Calculated properties

## Ca2MgAg3Ga4 in P-4m2
r2SCAN meta-GGA results
volume-specific absorption cross-section σ_abs/V of a small sphere in H₂O (400–700 nm): 29 μm²/μm³
volume-specific absorption cross-section σ_abs/V of a small sphere in H₂O (700–1350 nm): 3.0 μm²/μm³

## SrZn2GaAl in I4mm
r2SCAN meta-GGA results
volume-specific absorption cross-section σ_abs/V of a small sphere in H₂O (400–700 nm): 15 μm²/μm³
volume-specific absorption cross-section σ_abs/V of a small sphere in H₂O (700–1350 nm): 7.5 μm²/μm³

## SrPtGa2Ge in Imm2
r2SCAN meta-GGA results
volume-specific absorption cross-section σ_abs/V of a small sphere in H₂O (400–700 nm): 14 μm²/μm³
volume-specific absorption cross-section σ_abs/V of a small sphere in H₂O (700–1350 nm): 6.8 μm²/μm³

## Mn3Ni5 in Cmmm
r2SCAN meta-GGA results
volume-specific absorption cross-section σ_abs/V of a small sphere in H₂O (400–700 nm): 9.3 μm²/μm³
volume-specific absorption cross-section σ_abs/V of a small sphere in H₂O (700–1350 nm): 3.3 μm²/μm³